First-principles data

Mg3FeAl9Si5 [P-62m], r2SCAN structure
functional: PBEsol + Boltzmann transport with a constant relaxation time
remark: the same calculation in r2SCAN missed its lab check on Hall coefficients for a constant mean free path
weak-field ordinary Hall coefficient at 295 K with the magnetic field along the a axis: 9.47 ×10⁻¹⁰ m³/C
low-field ordinary Hall coefficient RH at 295 K for B ∥ c: -6.96 ×10⁻¹⁰ m³/C
orientationally averaged weak-field ordinary Hall coefficient at 295 K: 4.00 ×10⁻¹⁰ m³/C

CrB-type ScSi [Cmcm], relaxed using the r2SCAN functional, c the shortest axis and b the longest
functional: HSE06 + Boltzmann transport with a constant relaxation time
remark: the same calculation in r2SCAN missed its lab check on Hall coefficients for a constant mean free path; so anisotropic that a polycrystal's value can lie far from the mean
weak-field ordinary Hall coefficient at 295 K with the magnetic field along the a axis: 0.371 ×10⁻¹⁰ m³/C
normal Hall coefficient at 295 K (low field along b, negative for n-type conduction): 3.26 ×10⁻¹⁰ m³/C
low-field ordinary Hall coefficient RH at 295 K for B ∥ c: 7.76 ×10⁻¹⁰ m³/C
orientationally averaged weak-field ordinary Hall coefficient at 295 K: 3.80 ×10⁻¹⁰ m³/C

C11b Zr₂Pd
functional: RPBE + Boltzmann transport with electron-phonon scattering
remark: the same calculation in r2SCAN missed its lab check on Hall coefficients for a constant mean free path
weak-field ordinary Hall coefficient at 295 K with the magnetic field along the a axis: 2.82 ×10⁻¹⁰ m³/C
low-field ordinary Hall coefficient RH at 295 K for B ∥ c: -3.59 ×10⁻¹⁰ m³/C
orientationally averaged weak-field ordinary Hall coefficient at 295 K: 0.686 ×10⁻¹⁰ m³/C
295 K Hall mobility calculated from directional means (phonon scattering only): 3.1 cm²/Vs

θ-CuGa₂, r2SCAN-relaxed structure
functional: r²SCAN + Boltzmann transport with a constant relaxation time
remark: this method missed its lab check on Hall coefficients for a constant mean free path; a component's sign depends on the scattering that is assumed
weak-field ordinary Hall coefficient at 295 K with the magnetic field along the a axis: -0.528 ×10⁻¹⁰ m³/C
low-field ordinary Hall coefficient RH at 295 K for B ∥ c: 0.158 ×10⁻¹⁰ m³/C
orientationally averaged weak-field ordinary Hall coefficient at 295 K: -0.299 ×10⁻¹⁰ m³/C

Mg₃Ru₂ [P4₁32], r2SCAN-relaxed structure
functional: r²SCAN + Boltzmann transport with a constant mean free path
remark: this method missed its lab check; the mean Hall coefficient's sign depends on the scattering that is assumed; the bands' parts of the mean Hall coefficient nearly cancel, so unequal scattering could change even its sign
weak-field ordinary Hall coefficient at 295 K: 2.67 ×10⁻¹⁰ m³/C

Heusler Ni₂TiGa [Fm3̄m], r2SCAN-relaxed structure
functional: r²SCAN + Boltzmann transport with a constant mean free path
remark: this method missed its lab check; the lattice has imaginary phonons at 295 K in one or more functionals; the mean Hall coefficient's sign depends on the scattering that is assumed; the bands' parts of the mean Hall coefficient nearly cancel, so unequal scattering could change even its sign
weak-field ordinary Hall coefficient at 295 K: -0.129 ×10⁻¹⁰ m³/C

Li₂AuGe [F4̄3m], r2SCAN-relaxed structure
functional: HSE06 + Boltzmann transport with a constant relaxation time
remark: the same calculation in r2SCAN missed its lab check on Hall coefficients for a constant mean free path
weak-field ordinary Hall coefficient at 295 K: 1.89 ×10⁻¹⁰ m³/C

Heusler Au₂ZrIn [Fm3̄m], r2SCAN-relaxed structure
functional: PBEsol + Boltzmann transport with a constant relaxation time
remark: the same calculation in r2SCAN missed its lab check on Hall coefficients for a constant mean free path
weak-field ordinary Hall coefficient at 295 K: -4.25 ×10⁻¹⁰ m³/C

CaAu₂Ge₂ [I4/mmm], r2SCAN-relaxed structure
functional: PBEsol + Boltzmann transport with a constant mean free path
remark: the same calculation in r2SCAN missed its lab check
weak-field ordinary Hall coefficient at 295 K with the magnetic field along the a axis: 1.78 ×10⁻¹⁰ m³/C
low-field ordinary Hall coefficient RH at 295 K for B ∥ c: -0.760 ×10⁻¹⁰ m³/C
orientationally averaged weak-field ordinary Hall coefficient at 295 K: 0.934 ×10⁻¹⁰ m³/C

LaAuSb [P63/mmc], r2SCAN structure
functional: r²SCAN + Boltzmann transport with a constant mean free path
remark: this method missed its lab check; without dispersion, so weakly bound layers or chains may lie too far apart; its Fermi surface is small, so slight doping could change this greatly; the bands' parts of the mean Hall coefficient nearly cancel, so unequal scattering could change even its sign
weak-field ordinary Hall coefficient at 295 K with the magnetic field along the a axis: 207 ×10⁻¹⁰ m³/C
low-field ordinary Hall coefficient RH at 295 K for B ∥ c: 302 ×10⁻¹⁰ m³/C
orientationally averaged weak-field ordinary Hall coefficient at 295 K: 239 ×10⁻¹⁰ m³/C

ZrNi₂Si₂ [I4/mmm], r2SCAN-relaxed structure
functional: r²SCAN + Boltzmann transport with a constant relaxation time
remark: this method missed its lab check on Hall coefficients for a constant mean free path
weak-field ordinary Hall coefficient at 295 K with the magnetic field along the a axis: 1.46 ×10⁻¹⁰ m³/C
low-field ordinary Hall coefficient RH at 295 K for B ∥ c: 0.290 ×10⁻¹⁰ m³/C
orientationally averaged weak-field ordinary Hall coefficient at 295 K: 1.07 ×10⁻¹⁰ m³/C

ThCr2Si2-type BaRu2As2 [I4/mmm], r2SCAN structure
functional: LAK + Boltzmann transport with a constant relaxation time
remark: the same calculation in r2SCAN missed its lab check on Hall coefficients for a constant mean free path
weak-field ordinary Hall coefficient at 295 K with the magnetic field along the a axis: 5.39 ×10⁻¹⁰ m³/C
low-field ordinary Hall coefficient RH at 295 K for B ∥ c: -8.31 ×10⁻¹⁰ m³/C
orientationally averaged weak-field ordinary Hall coefficient at 295 K: 0.823 ×10⁻¹⁰ m³/C

YRu₂P₂ [I4/mmm], r2SCAN-relaxed structure
functional: LAK + Boltzmann transport with a constant mean free path
remark: the same calculation in r2SCAN missed its lab check
weak-field ordinary Hall coefficient at 295 K with the magnetic field along the a axis: 4.96 ×10⁻¹⁰ m³/C
low-field ordinary Hall coefficient RH at 295 K for B ∥ c: 2.72 ×10⁻¹⁰ m³/C
orientationally averaged weak-field ordinary Hall coefficient at 295 K: 4.21 ×10⁻¹⁰ m³/C

PdTl₂ [I4/mcm], r2SCAN-relaxed structure
functional: HSE06 + Boltzmann transport with a constant relaxation time
remark: the same calculation in r2SCAN missed its lab check on Hall coefficients for a constant mean free path; the mean Hall coefficient's sign depends on the scattering that is assumed
weak-field ordinary Hall coefficient at 295 K with the magnetic field along the a axis: 0.727 ×10⁻¹⁰ m³/C
low-field ordinary Hall coefficient RH at 295 K for B ∥ c: -1.18 ×10⁻¹⁰ m³/C
orientationally averaged weak-field ordinary Hall coefficient at 295 K: 0.090 ×10⁻¹⁰ m³/C

HfRhGe [Pnma], r2SCAN structure, axes b < a < c
functional: r²SCAN + spin-orbit coupling + Boltzmann transport with a constant relaxation time
remark: the same calculation in r2SCAN missed its lab check on Hall coefficients for a constant mean free path
weak-field ordinary Hall coefficient at 295 K with the magnetic field along the a axis: -0.269 ×10⁻¹⁰ m³/C
normal Hall coefficient at 295 K (low field along b, negative for n-type conduction): 1.70 ×10⁻¹⁰ m³/C
low-field ordinary Hall coefficient RH at 295 K for B ∥ c: 1.80 ×10⁻¹⁰ m³/C
orientationally averaged weak-field ordinary Hall coefficient at 295 K: 1.08 ×10⁻¹⁰ m³/C

Ir4Si5 [P21/m], r2SCAN structure, axes b < a < c
functional: LAK + Boltzmann transport with a constant mean free path
remark: the same calculation in r2SCAN missed its lab check; so anisotropic that a polycrystal's value can lie far from the mean
orientationally averaged weak-field ordinary Hall coefficient at 295 K: -4.46 ×10⁻¹⁰ m³/C